Computed values

formula; case; theory; remark; log10 of the net rate per site in s⁻¹, ignoring competing reactions (150 °C); log10 of the net rate per site in s⁻¹, ignoring competing reactions (250 °C); log10 of the net rate per site in s⁻¹, ignoring competing reactions (350 °C)
amorphous HfO2 with 6.7 OH per nm²; "reaction Hf(NO3)4 → Hf(NO3)3* + NO3* at a full inhibitor layer of aniline (bound by aniline + OH* → C6H6N* + H2O; 4.2 per nm²), 1.19 nm² cell, gas at 10 Pa"; transition-state theory on rev-vdW-DF2//r2SCAN+rVV10; "not checked against measurements; a higher saddle may lie on the way; from a constrained structure, not a true saddle; one patch of a glass that a learned potential made; other bonds change too; the product can fall back, so it assumes a further step that takes 1 s; with estimated vibrations"; -35.4; -31.7; -29.2